DFT results

We ran r2SCAN on MgGeO3 [R32, rhombohedral] (cell parameters taken from MgSiO3) and found that its ⟨dNN⟩ is 1.869 angstrom and its mean Ge-site bond distance (CN = 6) is 1.868 angstrom.